Computed values

## TaNbP$_{2}$ (C2, #5), neutral missing niobium atom (VNb) (site 2 of 2), 36-atom cell
r2SCAN+D3(BJ)-ATM results
theoretical ε(lowest unoccupied) − ε(highest occupied): 0.000 eV

## AgIn$_{3}$P$_{2}$Se$_{2}$ (P$\bar{4}$m2, #115)
PBEsol+D3(BJ) results
theoretical ε(lowest unoccupied) − ε(highest occupied): 0.000 eV

## In$_{3}$Al$_{3}$N$_{4}$P$_{2}$ (P1, #1)
rev-vdW-DF2 results
theoretical ε(lowest unoccupied) − ε(highest occupied): 0.000 eV

## W$_{3}$MoS$_{5}$Te$_{3}$ (Pm, #6), chlorine on the sulfur site (ClS) (site 4 of 5), 1 in 10
HSE12s results
theoretical ε(lowest unoccupied) − ε(highest occupied): 0.000 eV

## Ba3SrNb2O9 (P-3m1), Cs substituting for Ba (12-fold site), 1 in 9
HSE06 results
remark: doubtful: the k-mesh, or the interpolation on it, may be too coarse
theoretical ε(lowest unoccupied) − ε(highest occupied): 0.025 eV

## La$_{3}$NbO$_{7}$ (Cmcm, #63), iridium on the niobium site (IrNb), 1 in 4
PBE0 results
theoretical ε(lowest unoccupied) − ε(highest occupied): 2.094 eV
net spin magnetic moment per cell: 2 Bohr magnetons
max. atomic spin moment m$_{s}$: 1.046 Bohr magnetons

## La$_{8}$PtGe$_{5}$ (I$\bar{4}$, #82)
r2SCAN results
theoretical ε(lowest unoccupied) − ε(highest occupied): 0.000 eV

## 2H-tin disulfide (P$\bar{3}$m1, #164), calcium on the tin site (CaSn), 1 in 9
HSE06+D3(BJ) results
theoretical ε(lowest unoccupied) − ε(highest occupied): 0.000 eV

## Ni$_{5}$GaSe$_{2}$, isolated sheet
r2SCAN results
theoretical ε(lowest unoccupied) − ε(highest occupied): 0.000 eV

## HfSiS (P4/nmm, #129), neutral missing sulfur atom (VS), 24-atom cell
PBEsol results
theoretical ε(lowest unoccupied) − ε(highest occupied): 0.000 eV

## CaPd$_{3}$S$_{4}$ (Pm$\bar{3}$n, #223), phosphorus on the sulfur site (PS), 1 in 16
rev-vdW-DF2 results
remark: doubtful: the moment doesn't fit the electron count, so bands are partly filled on this k-mesh
theoretical ε(lowest unoccupied) − ε(highest occupied): 0.000 eV

## SrLa2ZrO6 (R3), V substituting for Zr, 1 in 4
r2SCAN results
theoretical ε(lowest unoccupied) − ε(highest occupied): 0.781 eV

## ScAuOSe (P2$_{1}$, #4), neutral missing oxygen atom (VO) (site 1 of 2), 32-atom cell
DD-RSH-CAM results
theoretical ε(lowest unoccupied) − ε(highest occupied): 1.374 eV

## In$_{5}$Ga$_{3}$Se$_{5}$S$_{3}$ (Cm, #8), cadmium on the indium site (CdIn) (site 3 of 5), 10% Cd
rev-vdW-DF2 results
theoretical ε(lowest unoccupied) − ε(highest occupied): 0.000 eV

## Ga$_{4}$SnSb$_{2}$Te (I$\bar{4}$2m, #121), bismuth on the tellurium site (BiTe), 1 in 4
BEEF-vdW results
theoretical ε(lowest unoccupied) − ε(highest occupied): 0.000 eV

## BaV$_{3}$O$_{8}$ (P2$_{1}$/m, #11), fluorine on the oxygen site (F$_{\mathrm{O}}$) (site 3 of 6), 1 in 32
HSE06 results
theoretical ε(lowest unoccupied) − ε(highest occupied): 2.449 eV
net spin magnetic moment per cell: 5 Bohr magnetons
max. atomic spin moment m$_{s}$: 0.772 Bohr magnetons

## Fr$_{2}$Ga$_{3}$ (Fmmm, #69), indium on the gallium site (InGa) (5-fold site), 1 in 18
HSE06 results
theoretical ε(lowest unoccupied) − ε(highest occupied): 0.145 eV

## SrZnSbF (P4/nmm, #129), neutral zinc-on-antimony antisite (ZnSb), 32-atom cell
r2SCAN results
theoretical ε(lowest unoccupied) − ε(highest occupied): 0.000 eV

## AgCuIn$_{2}$Sn$_{2}$S$_{8}$ (Imm2, #44), neutral tin-on-sulfur antisite (SnS) (next to 1 Cu, 1 In and 2 Sn), 28-atom cell
HSE06 results
theoretical ε(lowest unoccupied) − ε(highest occupied): 0.000 eV

## InGaAsSb (Cm, #8), neutral indium-on-gallium antisite (InGa) (site 1 of 3), 36-atom cell
HSE06 results
theoretical ε(lowest unoccupied) − ε(highest occupied): 0.118 eV

## Nb$_{8}$AsP$_{7}$ (P1, #1), neutral oxygen interstitial (O$_{\mathrm{i}}$), 32-atom cell
HSE06 results
theoretical ε(lowest unoccupied) − ε(highest occupied): 0.000 eV

## CrAsSe (Pca2$_{1}$, #29), neutral chromium-on-selenium antisite (CrSe), 24-atom cell
HSE06 results
remark: doubtful: the moment doesn't fit the electron count, so bands are partly filled on this k-mesh
theoretical ε(lowest unoccupied) − ε(highest occupied): 0.000 eV
net spin magnetic moment per cell: 20.26 Bohr magnetons
max. atomic spin moment m$_{s}$: 3.690 Bohr magnetons

## Hg$_{8}$SeTe$_{7}$ (P$\bar{4}$2m, #111), bismuth on the tellurium site (BiTe) (site 2 of 4), 1 in 14
HSE06 results
theoretical ε(lowest unoccupied) − ε(highest occupied): 0.000 eV

## stannite-type CuMn2InSe4 (I-42m), Cr substituting for Mn, 1 in 8
HSE06 results
theoretical ε(lowest unoccupied) − ε(highest occupied): 1.658 eV
net spin magnetic moment per cell: 1 Bohr magnetons
max. atomic spin moment m$_{s}$: 4.521 Bohr magnetons

## mcbirneyite (copper(II) orthovanadate)
EV93 results
theoretical ε(lowest unoccupied) − ε(highest occupied): 0.202 eV

## Cs$_{3}$CoCl$_{5}$ (I4/mcm, #140), neutral lithium interstitial (Li$_{\mathrm{i}}$), 36-atom cell
DD-RSH-CAM results
theoretical ε(lowest unoccupied) − ε(highest occupied): 3.807 eV
net spin magnetic moment per cell: 11 Bohr magnetons
max. atomic spin moment m$_{s}$: 2.801 Bohr magnetons

## HgSnAs$_{2}$ (I$\bar{4}$2d, #122), antimony on the tin site (SbSn), 1 in 8
PBEsol results
theoretical ε(lowest unoccupied) − ε(highest occupied): 0.000 eV

## TiPdPb (F-43m), Ga substituting for Pb, 1 in 8
HSE06 results
theoretical ε(lowest unoccupied) − ε(highest occupied): 0.000 eV

## LaBi2O4I (P4/mmm), neutral Xe interstitial, 32-atom cell
PBEsol results
theoretical ε(lowest unoccupied) − ε(highest occupied): 0.000 eV

## K$_{2}$CdPbO$_{4}$ (P2/m, #10)
HSE06 results
theoretical ε(lowest unoccupied) − ε(highest occupied): 2.143 eV

## In$_{2}$Ga$_{4}$N$_{5}$As (P3, #143), neutral missing gallium atom (VGa) (4-fold site), 36-atom cell
HSE06 results
theoretical ε(lowest unoccupied) − ε(highest occupied): 0.672 eV
net spin magnetic moment per cell: 3 Bohr magnetons
max. atomic spin moment m$_{s}$: 0.655 Bohr magnetons

## PbPdF4 (I4/mcm), neutral Pd vacancy, 24-atom cell
PBEsol results
theoretical ε(lowest unoccupied) − ε(highest occupied): 0.245 eV